Computed values

HSE06-D3//r2SCAN+rVV10 gives NO adsorbed on Si(100)-(2×1), with one OH and one H on each dimer, and every OH on the same side of the row (coverage 0.85 per nm², reacted: its N on 2 Si, its O on 1 Si, inserted into a surface bond, and in the surface 2 Si-Si bonds opened) (remark: not checked against measurements; other products may be lower) a reactive adsorption energy from the gas (negative if exothermic) of -1.57 eV.
rev-vdW-DF2//r2SCAN+rVV10 gives OH on amorphous SiO2 with 4.1 Si-CH3 groups/nm² (coverage 0.69 per nm², reacted: its O on 1 Si, CH3 came loose from the slab, and in the surface 1 Si-C bond opened) (remark: not checked against measurements; one small patch, and a learned potential made the glass; other products may be lower) a reactive adsorption energy from the gas (negative if exothermic) of -2.48 eV.